DFT results

HISS gives the (10-11) facet of intermetallic Ni2CuAl4 (R-3m) (10.4 Å slab) a near-Fermi-level density of states (DOS, window half-width ≈ 0.2 eV) of 0.322 states/eV per atom.